Computed values

[RPBE ΔSCF on r2SCAN+rVV10 geometries] pristine Cu(111), surface Cu atom (bonded to 9 Cu, and to C of the adsorbate; 0.1 Å above the adsorbate-free surface's top heavy atom; Cu-Cu 2.52 to 2.56 Å, Cu-adsorbate C 1.84 Å) beside reacted Cr(CO)6 (split into C5CrO5 (on Cu) and CO (on Cu)), adsorbed at an areal density of 1.14/nm² (remark: its lab check passed, but had no case like this; other products may be lower): Cu 2p3/2 binding energy (referenced to the Fermi level, calibrated to one measured line) = 933.44 eV, Cu 2p3/2 BE shift from the substrate signal = 0.63 eV